- cubic Y2O3 [Ia-3], Sb on Y's site, charge -3, spin 1/2, on the Y site with 6 O at a mean 2.28 Å, about C2 symmetry, nucleus: Y with 6 O at 2.18 to 2.37 Å, 3.29 Å from the atom with the most spin, mean of 2 alike: r2SCAN on HSE06 geometries (remark: this charge is never the stable one; the isotropic part lacks core polarization) A<sub>iso</sub>(⁸⁹Y) -4.75 MHz, ⁸⁹Y dipolar hyperfine coupling constant T (A∥ = A<sub>iso</sub> + 2T) -0.78 MHz